At the DFT-PBEsol level, the band of the bend of OH bonded to Si (mixed with the Si-O stretch of OH bonded to Si; motion of the slab's own bonds; one mode per cell) at the reacting site before the step O-H* + Hf(OEt)4 → O-Hf(OEt)3* + EtOH on OH-terminated α-cristobalite SiO2(101) with 4.9 single Si-OH groups per nm² (1.6 nm² cell) (remark: not checked against measurements; rough, from few k-points) shows an IR band intensity per simulation cell (sum over both field directions parallel to the surface) of 110 km/mol.
According to DFT-PBEsol, the band of the O-H stretch of OH bonded to Ga (one mode per cell) at the reacting site after the step O-Si(SiCl3)Cl2* + H2O → O-Si(SiCl3)Cl(OH)* + HCl (earlier: Si2Cl6 binds at O-H and loses Cl as HCl; SiCl3 = trichlorosilyl) on amorphous InGaZnO4 surface model (OH coverage = 6.9 nm⁻²) (1.2 nm² cell) (remark: not checked against measurements; one small patch, and a learned potential made the glass; another conformer than in r2SCAN+rVV10; the product may have lower forms; rough, from few k-points) has an IR band intensity per simulation cell (sum over both field directions parallel to the surface) of 87 km/mol.
According to DFT-PBEsol, the band of the N-H stretch of NH bonded to Hf and N (one mode per cell) at the reacting site after the step N-HfCl3* + N2H4 → N-HfCl2(NHNH2)* + HCl (earlier: HfCl4 binds at N-H and loses Cl as HCl) on β-Si3N4(0001) with 6.0 NH2 and 6.0 NH per nm² (1.5 nm² cell) (remark: not checked against measurements; the product may have lower forms; rough, from few k-points) has an IR band intensity per simulation cell (sum over both field directions parallel to the surface) of 4.9 km/mol.
According to rev-vdW-DF2, the band of the bend of OH bonded to two Zr (the higher in wavenumber of 2 such; one mode per cell) at the reacting site before the step O-H* + O-HfCl3* → (O)2HfCl2* + HCl (earlier: HfCl4 binds at O-H and loses Cl as HCl) on hydroxylated (-111) surface of monoclinic ZrO2 with 4.5 bridging OH groups per nm² (1.3 nm² cell) (remark: not checked against measurements) has a per-cell infrared absorption intensity for light polarized normal to the surface of 0.2 km/mol.
According to rev-vdW-DF2, the band of the symmetric Ir-C stretch of CH bonded to two C and Ir (one mode per cell) at the reacting site after the step RuCp2 → Ru(C5H5)* + C5H5* on uncovered (111) face of iridium (1.0 nm² cell) (remark: not checked against measurements; the product may have lower forms) has a per-cell infrared absorption intensity for light polarized normal to the surface of 0.5 km/mol.
At the rev-vdW-DF2 level, the band of the bend of OH bonded to two Al (the 2nd highest in wavenumber of 3 such; one mode per cell) at the reacting site after the step O-H* + O-Hf(OH)3* → (O)2Hf(OH)2* + H2O (earlier: HfCl4 binds at O-H and loses Cl as HCl, then H2O replaces the grafted group's Cl with OH, releasing HCl (three times)) on hydroxylated α-Al2O3(0001) surface with 15.3 bridging OH groups per nm² (1.4 nm² cell) (remark: not checked against measurements; the product may have lower forms) shows a per-cell infrared absorption intensity for light polarized normal to the surface of 0.0 km/mol.
At the r2SCAN+rVV10 level, the band of the C-H stretch of CH3 bonded to Ga and Mo (the higher in wavenumber of 2 such; one mode per cell) at the reacting site after the step GaMe3 → GaMe2* + Me* on uncovered (110) face of molybdenum (1.1 nm² cell) (remark: not checked against measurements; the product may have lower forms) shows a per-cell infrared absorption intensity for light polarized normal to the surface of 4.5 km/mol.
According to r2SCAN+rVV10, the band of the bend of OH bonded to Ga (4 modes per cell) at the reacting site before the step O-H* + SiMe3(NMe2) → O-SiMe3* + HNMe2 on GaAs(110), with one OH on each top Ga and one H on each top As (1.4 nm² cell) (remark: not checked against measurements) has a per-cell infrared absorption intensity for light polarized normal to the surface of 71 km/mol.